Computed values

Tl$_3$LaSm$_2$Te$_6$ in C2/m, No. 12 / r2SCAN+rVV10 / m$_e$* along a 0.43 mₑ / electron effective mass along the b axis 0.51 mₑ / conduction-band effective mass normal to the (001) plane 2.9 mₑ
CaCuO$_2$ in Cmmm, No. 65 / r2SCAN+U / V$_{zz}$ at the Ca nucleus -2.62 ×10²¹ V/m² / η of the EFG at Ca 0.06 / modulus of the calcium nuclear quadrupole coupling e²Qq/h 2.59 MHz / Ca NQR frequency ν$_{NQR}$ (highest line) 0.554 MHz
Ca3Ga2As4 in Pnnm / r²SCAN / n-type DOS effective mass 0.15 mₑ / N$_c$ at 300 K 1.4e+18 cm^-3 / ΔE to next CB 0.05 eV / effective mass of holes 0.36 mₑ / hole density-of-states effective mass 0.43 mₑ / VB effective density of states at 300 K 7.1e+18 cm^-3
YRh$_4$ZnGa$_2$ in P4/mmm, No. 123 / r²SCAN (remark: metallic, and in good metals electrons carry most of the heat) / K/G 2.42 / longitudinal acoustic velocity 5.24 km s⁻¹ / shear wave velocity 2.71 km s⁻¹ / Debye-averaged speed of sound 3.03 km s⁻¹ / Debye temperature T$_D$ 367 K / κ$_{ph}$,min 0.98 W/m-K